## orthorhombic Cu₂SiSe₃ (#36)
PET-OMAD-S (machine-learned potential) results
E_f: -0.27 eV atom⁻¹

## tetragonal Fe₂CaSi₂ (#139)
rMS-RPBEl results
density of states within about 0.2 eV of the Fermi energy: 0.491 states/eV per atom
electron spin polarization in an energy window around E_F: -2.06 %
max. atomic spin moment m_s: 1.856 μ_B

## rhombohedral NbZr₆C₇ (#166)
DFT-PBEsol results
a-axis length: 3.277 Å
c-axis length: 56.25 Å

## NiCu6Zn (P4/mmm)
DFT-PBEsol results
cell volume per atom: 11.4 Å³ per atom